With rVV10, we obtain for a neutral Te vacancy in ZrNbSe2Te2 (P2/m) (24-atom cell) a density of states within about 0.4 eV of the Fermi energy of 0.576 states/eV per atom.
With PET-OMat-S (machine-learned potential), we obtain for Bi3Zn3MgK (R3m) a formation energy from the elements of -0.07 eV per atom.
Calculations on the (100) face of Rh2LaP2 (P4/nmm) (8.3 Å thick film) with r²SCAN yield a mean nearest-neighbor separation of 2.460 Å, a geometric slab thickness excluding atomic radii of 6.729 Å and a closest atom–atom distance of 2.283 Å.
With optB88-vdW, we obtain for a Mo-on-Nb substitution (MoNb) (site 1 of 2) in Nb3S4 (P-3m1) (1 out of 12) a density of states within about 0.4 eV of the Fermi energy of 0.351 states/eV per atom.
With r²SCAN, we obtain for Ga2InTe4 (I-42m) a density of states within about 0.2 eV of the Fermi energy of 0.343 states/eV per atom.
With r²SCAN, we obtain for the (001) surface of BeP2 (P21/c) (6.9 Å film) a specific surface energy of 1.14 J/m2.
With r²SCAN, we obtain for Ga2Zr6P (P-62m) a K0 of 124 GPa.
Calculations on an As-on-Te substitution (AsTe) (next to 6 Sn) in Sn4Ge2S3Te3 (Pm) (1 out of 6) with HSE (remark: doubtful: it includes the strain energy of another functional's geometry) yield a substitutional energy of 0.56 eV.
Calculations on Sr4Ca4SiGe3 (I4mm) with optPBE-vdW yield a formation energy from the elements of -0.59 eV per atom.
With GGA-PBEsol, we obtain for a Fe-on-Ni substitution (FeNi) (site 2 of 2) in Al4CuNi2 (C2/m) (25% Fe doping) a density of states within about 0.4 eV of the Fermi energy of 0.355 states/eV per atom.
With GGA-PBEsol, we obtain for the (110) face of Pt2ZrMg3 (Pmc21) (3.7 Å thick film) a specific surface energy of 1.42 J/m2.
Calculations on In substituting for B (3-fold site) in LaB3O6 (C2/c) (1 in 12) with HSE yield a unit cell dimension a of 10.01 Å, a b-axis length of 8.362 Å, a c lattice constant of 6.650 Å, an average nearest-neighbor distance at the 3-coordinate dopant site of 1.992 Å and a volume change per atom of 4.766 %.
With HISS, we obtain for the (001) face of Ga2Rh4Mg5 (P-1) (22.4 Å thick film) a vacuum work function of 4.32 eV.
With HSE, we obtain for Ir8Al7Co (Fd-3m) (far pair) (remark: doubtful: it includes the strain energy of another functional's geometry) an energy change ΔE on forming the pair from isolated defects of 0.556 eV.
Calculations on a neutral As antisite on the Os site (AsOs) in Os4LaAs12 (Im-3) (vs. pure elements, 34 atoms/cell) with SevenNet-l3i5 (machine-learned potential) yield an E_f of 1.60 eV.
With GGA-PBEsol, we obtain for a Sc-on-Ta substitution (ScTa) in PdTa (P4/nmm) (1 out of 16) a density of states within about 0.4 eV of the Fermi energy of 0.515 states/eV per atom.